formula, symmetry, functional, "E_onset (direct absorption, α = 1/μm) [eV]", calculated blueshift of the absorption onset from the bandgap [eV], "E_onset (direct absorption, α = 10/μm) [eV]", direct absorption coefficient at 589 nm [per μm], "ideal solar cell efficiency η (thickness L = 0.5 μm, direct absorption) [%]"
GaSI, Pca21, r2SCAN shifted to the HSE06 gap with spin–orbit coupling, 3.01, 0.07, 3.64, 0.00, 4.4
ZnSeO4, I-4, r2SCAN shifted to the HSE06 gap, 5.79, 0.48, 6.17, 0.00, 0.0
Sr2MnSnCl8, P2/m, r2SCAN+U+rVV10 shifted to the HSE06 gap, 4.31, 0.23, 4.51, 0.00, 0.0
C24H30Cl2N6Pd, P-1, r2SCAN+rVV10 shifted to the HSE06 gap, 4.87, 0.44, 5.23, 0.00, 0.0